With r²SCAN+rVV10 with HSE06 band edges, we obtain for single-layer GaSe/Al(110) (remark: this method failed a lab check: a barrier's change between two contacts, against spectra) an electron barrier height of 0.639 eV and a hole barrier height of 2.35 eV.
With r²SCAN+rVV10, we obtain for the cubic MgSe(100)/cubic La$_{2}$O$_{3}$(110) interface a work of separation W$_{sep}$ of 0.798 J/m2, a shortest nearest-neighbor distance across the interface of 1.92 Å and a potential step due to the interface dipole of 1.79 eV.
Calculations on Y5Si3 on Si(001) with r²SCAN with HSE06 band edges yield an electron barrier height of 0.168 eV and a hole barrier height of 0.951 eV.
With r²SCAN+rVV10, we obtain for the orthorhombic TiSi(001)/monoclinic Ga$_{2}$O$_{3}$(100) interface (remark: this method failed a lab check: work of separation) a work of separation W$_{sep}$ of 0.949 J/m2.
With r²SCAN+rVV10, we obtain for Fd-3m SrPd2(110) on Fm-3m Rb2Se(110), fit 2 a shortest nearest-neighbor distance across the interface of 2.62 Å and a potential step due to the interface dipole of 2.15 eV.
Calculations on orthorhombic YCa$_{2}$O$_{3}$ (space group Immm) with r²SCAN yield an E$_{form}$ of -3.13 eV/atom.
With r²SCAN+rVV10, we obtain for the fcc Ag(111)/rhombohedral CrI$_{3}$(0001) interface (remark: this method failed a lab check: work of separation) a work of separation W$_{sep}$ of 0.713 J/m2.
Calculations on the monoclinic Ta$_{6}$S(10$\bar{1}$)/cubic Si(110) interface with r²SCAN+rVV10 yield a shortest nearest-neighbor distance across the interface of 2.34 Å and a potential step due to the interface dipole of -0.953 eV.